r2SCAN+rVV10 run on Y4CoPd (C2/c), (001) surface plane, 10.2 Å film finished: calculated band gap Eg = 0.00 eV
HSE run on ZrCu3 (P63/mmc) finished: calculated band gap Eg = 0.00 eV
HSE run on PdNi4, slab model of the (110) surface, about 9 Å thick ({100} on the underlying cubic axes) finished: calculated band gap Eg = 0.00 eV
r²SCAN run on ScVAs2O8 (C2/m) finished: calculated band gap Eg = 0.94 eV
HSE run on Ta4CN (C2/m), (010) surface plane, 6.2 Å film finished: calculated band gap Eg = 0.00 eV
HSE run on Y6ZnSe5 (C2/m) finished: calculated band gap Eg = 0.00 eV
HSE06+D3(BJ) run on TaSe3 (P21/m) finished: calculated band gap Eg = 0.00 eV [experimental value: band gap = 0 eV (a metal, no gap)]
r²SCAN run on Sc3Au2Cu (P4/mmm), (101) surface plane, 9.4 Å film finished: calculated band gap Eg = 0.00 eV
HSE run on Pt3Zn2 (R-3m), (10-11) surface plane, 9.7 Å film finished: calculated band gap Eg = 0.00 eV
r2SCAN+SOC run on CuAuSn (F-43m), (110) surface, 6.4 Å film finished: calculated band gap Eg = 0.00 eV
HSE run on La2Cr2CSi2 (I4/mmm), (100) surface, 9.9 Å film finished: calculated band gap Eg = 0.00 eV
GGA-PBEsol run on LuPb2 (I4/mmm), (101) surface plane, 7.3 Å film finished: calculated band gap Eg = 0.00 eV
HISS run on SrPd2In (P63/mmc), (10-10) surface plane, 4.0 Å film finished: calculated band gap Eg = 0.00 eV
GW (G₀W₀@PBEsol) run on LiO2Cl (P42/ncm), 2D form, 1 layer (remark: doubtful) finished: calculated band gap Eg = 7.34 eV
HISS+SOC run on In8Ga4Sb5P7 (C2) finished: calculated band gap Eg = 0.79 eV
HSE run on Ca2Ni3CuSi2 (P3m1) finished: calculated band gap Eg = 0.00 eV
HSE run on Ag5Cu4 (P-3m1), (10-10) surface plane, 9.6 Å film finished: calculated band gap Eg = 0.00 eV
HSE12s run on InGaP2 (Pmc21) finished: calculated band gap Eg = 1.89 eV [experimental value: Ga0.5In0.5P (alloy, F-43m): band gap = 1.98 eV]
GGA-PBEsol run on MgAuIn, slab model of the (110) surface, about 9 Å thick, with Hg for the outermost Au finished: calculated band gap Eg = 0.00 eV
r²SCAN run on KLaSSe (R3m), (11-20) surface plane, 8.6 Å film finished: calculated band gap Eg = 2.76 eV
r2SCAN+SOC run on CaLaCuGa (F-43m) finished: calculated band gap Eg = 0.00 eV
HSE run on YAgS2, slab model of the (001) surface, about 12 Å thick (on the ordered crystal's own axes) finished: calculated band gap Eg = 2.81 eV
HSE run on Ba2Ti3Se8 (C2/m), (110) surface plane, 6.6 Å film finished: calculated band gap Eg = 1.44 eV
HSE run on Y2Sb (I4/mmm), (100) surface, 8.7 Å film finished: calculated band gap Eg = 0.00 eV